Q: What does HSE12 give for Mg(Co) in Co3Si (space group No. 194) (1 out of 18)?
A: The average DOS within approximately ±0.4 eV of the Fermi level is 0.272 states/eV per atom.

Task: estimate the DFT-HSE06 result for Ti(V) (site 2 of 3) in AlV5 (space group No. 12) (1 out of 20).
Answer: average DOS within approximately ±0.4 eV of the Fermi level 0.618 states/eV per atom

Task: estimate the r2SCAN+D3(BJ) result for N(S) (site 1 of 5) in PtS5Se3Sn3 (space group No. 6) (1 out of 10) (remark: doubtful).
Answer: substitutional energy 3.0 eV

Q: What does TM give for Pt5Sn (space group No. 65) (remark: doubtful: it includes the strain energy of another functional's geometry)?
A: The ΔEf is -0.3 eV atom⁻¹.

Task: estimate the MACE-MPA-0 (machine-learned potential) result for a neutral Zn-on-Pt antisite (12-fold site) in Pt7ZnSi2 (space group I4/mmm) (30-atom cell, from the pure elements).
Answer: formation energy -0.5 eV

Q: What does HSE12s give for a sheet of ZrTe2 (space group P63mc) (1 layer)?
A: The workfunction is 4.9 eV.

Q: What does PET-MAD-S 1.6 (machine-learned potential) give for Nb3PS6 (space group No. 11)?
A: The maximum phonon frequency at Γ (simulation cell) is 474.5 cm^-1.

Q: What does DFT-r2SCAN give for CuLa2Pd (space group No. 38)?
A: The atomic volume is 25 Å³ per atom.

Task: estimate the GW (G₀W₀@PBEsol) result for body-centered cubic gold.
Answer: average DOS within approximately ±0.4 eV of the Fermi level 0.250 states/eV per atom

Task: estimate the r2SCAN+D3(BJ) result for a nanosheet of HfS2Se2V (space group No. 6) (2L).
Answer: cleavage energy 0.4 J/m²

Q: What does DFT-r2SCAN give for the (110) Ga4Ir3Pt surface (space group No. 123) (6.2 Å thin film)?
A: The surface energy σ is 1.7 J/m².

Task: estimate the DFT-r2SCAN result for the (110) Hf4InRh surface (space group No. 123) (6.8 Å thin film).
Answer: surface energy σ 1.9 J/m²

Task: estimate the HSEsol result for the (001) surface of Hf4NbN4 (space group I4/m) (4.5 Å film).
Answer: calculated band gap 0.0 eV

Task: estimate the r2SCAN+rVV10 result for a neutral Ga vacancy in Mn2Ga2S5 (space group P-3m1) (36-atom cell, from the pure elements) (remark: not the ground state).
Answer: formation energy 2.5 eV

Q: What does DFT-r2SCAN give for Ag(Cu) in CuIn4Mg (space group No. 140) (1 out of 4)?
A: The substitutional energy is -0.2 eV.

Task: estimate the mTASK result for the (11-20) Co4Cu2Ni surface (space group No. 166) (6.2 Å thin film).
Answer: workfunction 3.8 eV